First-principles data

formula & space group & theory & bulk modulus [GPa] \\
\hline
Ag₃VSSe₃ & R3m, no. 160 & DFT (r2SCAN) & 23 \\
Au₃Cu intermetallic & I4/mmm, no. 139 & MACE-MPA-0 (machine-learned potential) & 136 \\